ScYCS in R3m by PET-OMat-S (machine-learned potential) → volume 17.2 Å³ per atom
Si2Ge3C in Imm2, external pressure of 10 GPa by HSE → volume 16.5 Å³ per atom
GeSi3 in P2/m, -1.5% biaxial strain in the (010) plane by DFT-LDA → volume 19.9 Å³ per atom
CuSr2Si in Amm2 by MACE-MPA-0 (machine-learned potential) → volume 28.8 Å³ per atom